Formula & Space group & System & Method & Remark & Surface energy [J/m2] \\
\hline
Ca2Pt6Si3(11-20) surface & P-62m, no. 189 & - & r2SCAN & - & 1.32 \\
PH4Br & P4/nmm & (201) surface & r2SCAN+rVV10 & - & 0.35 \\
Fe8Co2Cu(111) surface & C2/m, no. 12 & - & r2SCAN & - & 2.57 \\
bridgmanite (MgSiO3) & Pnma & (120) surface & r2SCAN+U & - & 1.14 \\
Zr2ZnC(041) surface & Cmcm, no. 63 & - & r2SCAN & - & 1.94 \\
Cu2SnTe2S & Cmc21 & (100) surface & r2SCAN & - & 0.17 \\
Pt2SnSb3 & P21 & (010) surface & r2SCAN & - & 0.81 \\
K3AlO3(110) surface & C2/m, no. 12 & - & r2SCAN & - & 0.50 \\
A15 V3Ir(321) surface & - & - & r2SCAN & - & 3.38 \\
SrGaAsO & P63mc & (11-21) surface & r2SCAN & - & 0.83 \\
NH4HCO2(010) surface & Pc, no. 7 & - & r2SCAN+rVV10 & - & 0.34 \\
CaRh2O4(302) surface & Pnma, no. 62 & - & r2SCAN+rVV10 & - & 2.12 \\
ScGa7N8 & Cm & (001) surface, another cut & r2SCAN & - & 1.77 \\
Ta6Cu8Be15(110) surface & Fm-3m, no. 225 & - & r2SCAN & - & 2.85 \\
TlCr3S5 & C2/m & (40-1) surface & r2SCAN & may be polar & 0.62 \\
TiVGeC(20-21) surface & P63mc, no. 186 & - & r2SCAN & - & 1.92 \\